DFT results

* the reaction NH3* + F* → NH2* + HF* on Cu(111): rev-vdW-DF2 (remark: not checked against measurements) energy change of the surface reaction, each species adsorbed on its own 0.78 eV
* methylated amorphous SiO2 (a model of SiOCH), with 2.8 Si-CH3 and 1.4 OH per nm², reaction [C2H3O2]* + Ru(tmm)(CO)3 → [C2H3O2]Ru(tmm)(CO)2* + CO (Ru(tmm)(CO)3 = tricarbonyl(trimethylenemethane)ruthenium) at a full inhibitor layer of acetic acid (bound by AcOH + OH* → C2H3O2* + H2O; 0.7 per nm²), 1.45 nm² cell: r2SCAN+rVV10 (remark: not checked against measurements; one patch of a glass that a learned potential made; the slab may have a lower form) final-state energy with products adsorbed, relative to reactants at infinite separation 1.19 eV, reaction energy between isolated reactants and isolated products 1.36 eV
* the reaction CH3O* → CH3* + O* on Al/Rh-terminated RhAl(110): optB88-vdW//rev-vdW-DF2 (remark: not checked against measurements) energy change of the surface reaction, each species adsorbed on its own -0.28 eV
* MoSi2(110) surface step SiCl3F(a) → SiCl3(a) + F(a) (tetragonal phase, Mo/Si-terminated): RPBE//rev-vdW-DF2 (remark: not checked against measurements) energy change of the surface reaction, each species adsorbed on its own 0.24 eV
* surface reaction CH3C(CH2)C(CH3)CHO(ads) + O(ads) → CH3C(CH)C(CH3)CHO(ads) + OH(ads) on Ru(10-15): RPBE//rev-vdW-DF2 (remark: not checked against measurements) energy change of the surface reaction, each species adsorbed on its own 1.05 eV
* the reaction Cu(hfac)* → Cu(CF3C(O)CC(CF3)O)* + H* on Al-terminated θ-CuAl2(001), hfac: hexafluoroacetylacetonate: rev-vdW-DF2 (remark: this method puts whole depositions too far uphill) energy change of the surface reaction, each species adsorbed on its own 0.97 eV
* dissociation step *CH2CCC → *CH2C + *C2 on the (111) facet of NiSi terminated by both Ni and Si: r2SCAN+rVV10//rev-vdW-DF2 (remark: not checked against measurements) energy change of the surface reaction, each species adsorbed on its own 0.47 eV
* elementary step CH2NH* → CHNH* + H* on the Si-terminated (011) surface of MnP-type RhSi (axes b < a < c): r2SCAN+rVV10//rev-vdW-DF2 (remark: not checked against measurements) energy change of the surface reaction, each species adsorbed on its own 0.06 eV
* the reaction SiH3Cl* → SiH2Cl* + H* on Mo(110): optB88-vdW//rev-vdW-DF2 (remark: not checked against measurements) energy change of the surface reaction, each species adsorbed on its own -0.39 eV
* surface reaction IrCl(CO)3(ads) + B(ads) → Ir(CO)3(ads) + BCl(ads) on Ir(111): optB88-vdW//rev-vdW-DF2 (remark: this method puts whole depositions too far uphill) energy change of the surface reaction, each species adsorbed on its own -0.86 eV
* otherwise clean silicon (001)-(2×1) surface, reaction SiHCl* → Si* + HCl(g) (elimination from an adsorbed fragment; the group's Cl leaves with one of its own H atoms) bridging the two atoms of one dimer (Si and Si), 2.36 nm² cell: HSE06-D3(BJ)//r2SCAN+rVV10 (remark: not checked against measurements) reaction energy to the separated products 2.67 eV
* reaction Hf(NH3)CpCl2* → Hf(NH3)CpCl* + Cl* on Hf/N-terminated HfN(100): RPBE//rev-vdW-DF2 (remark: this method puts whole depositions too far uphill; the program warned about an electronic state) energy change of the surface reaction, each species adsorbed on its own -0.31 eV
* otherwise bare Si0.75Ge0.25(001)-2×1, reaction Cl* + H* → HCl(g) (recombinative desorption) at neighbouring atoms of two dimers in one row (Si-Cl and Si-H), 2.41 nm² cell: HSE06-D3(BJ)//r2SCAN+rVV10 (remark: not checked against measurements; one random arrangement of the alloy) reaction energy to the separated products 2.56 eV
* elementary step SiH2F2* + * → SiHF2* + H* on C54-TiSi2(111) with Si termination: rev-vdW-DF2 (remark: not checked against measurements) energy change of the surface reaction, each species adsorbed on its own -0.29 eV
* dissociation of Mo(HBr)NBr* into MoNBr* and HBr* on Mo/N-terminated β-Mo2N(001): rev-vdW-DF2 (remark: this method puts whole depositions too far uphill) energy change of the surface reaction, each species adsorbed on its own -0.19 eV
* La2Si2O7 with an amorphous structure, reaction La-O + HF → La-F + H-O of one molecule with one La-O bond, at one 2.45 Å bond picked as typical, with the attacked La bonded to 7 O, and the leaving O to 1 Si and 2 La at angles of 97° and 145° to the bond: rev-vdW-DF2 on r2SCAN+rVV10 geometries (remark: the same calculation in r2SCAN+rVV10 missed its lab check on reaction energies; a learned potential made the glass; other bonds change too; the search is unsure in glasses with a metal; the molecule falls apart with no barrier) energy of the product minus that of the free molecule plus the empty glass -0.59 eV
* amorphous Si2N2O with 1.7 NH2, 3.4 OH and 3.4 NH per nm², etch step (*NH)(*O)SiF2 + HF(g) → (*O)SiF3···*NH2 (HF adding across the Si-N back bond; once the site has reacted with 1 HF), at the Si that starts bonded to F at 1.58, F at 1.60, O at 1.62 and N at 1.68 Å, 1.18 nm² cell: HSE06-D3(BJ)//r2SCAN+rVV10 (remark: not checked against measurements; its edge-sharing tetrahedra may be unusually reactive; one patch of a glass that a learned potential made; one site of one small amorphous model; the surface is metastable, as it has a lower form) energy of reaction (infinitely separated reactants to product) -0.36 eV
* the reaction NH3* → NH2* + H* on Rh(111): rev-vdW-DF2 (remark: not checked against measurements) energy change of the surface reaction, each species adsorbed on its own 0.13 eV
* CHCHCCHCH* decomposition to CHCHC* + C2H2* on an Si-terminated PtSi(011) slab with axes labelled so that b < a < c: rev-vdW-DF2 (remark: not checked against measurements) energy change of the surface reaction, each species adsorbed on its own 1.32 eV
* decomposition of chemisorbed or physisorbed HN(CH3)2 to surface-bound N(CH3)2 and H on Al/Co-terminated CoAl(110): r2SCAN+rVV10//rev-vdW-DF2 (remark: not checked against measurements; the slab's lower magnetic state isn't used) energy change of the surface reaction, each species adsorbed on its own -0.40 eV
* amorphous HfO2 with 6.7 OH per nm², reaction O-H* + HfCp(NMe2)3 → O-Hf(C5H5)(NMe2)2* + HNMe2 (HfCp(NMe2)3 = (cyclopentadienyl)tris(dimethylamido)hafnium) at a full inhibitor layer of butanethiol (bound by BuSH + OH* → C4H9S* + H2O; 3.3 per nm²), less one molecule per cell,, 1.19 nm² cell: optB88-vdW//r2SCAN+rVV10 (remark: not checked against measurements; one patch of a glass that a learned potential made) final-state energy with products adsorbed, relative to reactants at infinite separation -1.37 eV
* bare W(110), reaction Hf(NMe2)4 → C8H23HfN4* + H* (by C-H scission; Hf(NMe2)4 = tetrakis(dimethylamido)hafnium) at a full inhibitor layer of (diethylamino)trimethylsilane (bound by SiMe3(NEt2) → SiC7H18N* + ½ H2; 2.0 per nm²), 1.48 nm² cell: optB88-vdW//r2SCAN+rVV10 (remark: not checked against measurements; the inhibitors move aside, over an unknown barrier) final-state energy with products adsorbed, relative to reactants at infinite separation -0.21 eV
* the reaction CH2NHC* → CH2NC* + H* on Ni-terminated δ-Ni2Si(100) (axes b < a < c): optB88-vdW//rev-vdW-DF2 (remark: not checked against measurements) energy change of the surface reaction, each species adsorbed on its own -0.36 eV
* loss of one H atom from adsorbed CH2CHCHC to the surface, forming CHCHCHC* and H*, on Si-terminated NbSi2(10-12): r2SCAN+rVV10//rev-vdW-DF2 (remark: not checked against measurements) energy change of the surface reaction, each species adsorbed on its own -0.55 eV
* reaction Sc(MeCp)2* → Sc(MeCp)* + (MeCp)* on Al/Sc-terminated Al3Sc(111): RPBE//rev-vdW-DF2 (remark: this method puts whole depositions too far uphill) energy change of the surface reaction, each species adsorbed on its own -0.30 eV
* disordered RuO2 adlayer on Ru(0001) with surface OH coverage of 3.8 per nm² (model of native RuOx on Ru), reaction O-[C3H9Si]* + MoCl5 → O-MoCl4* + [C3H9Si]Cl at a full inhibitor layer of (dimethylamino)trimethylsilane (bound by SiMe3(NMe2) + H* → SiC3H9* + C2H7N; 2.5 per nm²), 1.57 nm² cell: r2SCAN+rVV10 (remark: not checked against measurements; one patch of a glass that a learned potential made; other bonds change too) final-state energy with products adsorbed, relative to reactants at infinite separation -1.89 eV, reaction energy between isolated reactants and isolated products -1.55 eV
* the reaction W(CH2)(CH3)5* → W(CH3)5* + CH2* on Si-terminated tetragonal WSi2(112): rev-vdW-DF2 (remark: this method puts whole depositions too far uphill; the surface itself rearranges) energy change of the surface reaction, each species adsorbed on its own -0.53 eV
* Cu2O(100) with 5.6 bridging OH per nm² (a model of copper's native oxide), reaction HfCp(NMe2)3 → Hf(C5H5)(NMe2)2* + NMe2* (with further changes of bonds; HfCp(NMe2)3 = (cyclopentadienyl)tris(dimethylamido)hafnium), 1.43 nm² cell: r2SCAN+rVV10 (remark: not checked against measurements; other bonds change too) final-state energy with products adsorbed, relative to reactants at infinite separation -2.04 eV
* the reaction SiCl4* → SiCl3* + Cl* on Si-terminated IrSi(011) (axes b < a < c): rev-vdW-DF2 (remark: not checked against measurements) energy change of the surface reaction, each species adsorbed on its own -1.71 eV
* OH-terminated amorphous Al2O3 (7.2 OH nm⁻²), reaction MoF6 → MoF5* + F* at a full inhibitor layer of butylphosphonic acid (bound by BuPO3H2 + OH* → PC4H10O3* + H2O; 5.4 per nm²), less one molecule per cell,, 1.11 nm² cell: HSE06-D3(BJ)//r2SCAN+rVV10 (remark: not checked against measurements; one patch of a glass that a learned potential made; the reference layer relaxed to a lower form; the slab has a lower form) final-state energy with products adsorbed, relative to reactants at infinite separation -0.99 eV
* elementary step CH2OH* + * → CH2* + OH* on Si-terminated Mo3Si(110): RPBE//rev-vdW-DF2 (remark: not checked against measurements) energy change of the surface reaction, each species adsorbed on its own -0.84 eV
* loss of one Cl atom from adsorbed Al(CH3O)Cl2 to the surface, forming Al(CH3O)Cl* and Cl*, on Al-terminated Al3Ta(110): optB88-vdW//rev-vdW-DF2 (remark: this method puts whole depositions too far uphill) energy change of the surface reaction, each species adsorbed on its own 0.60 eV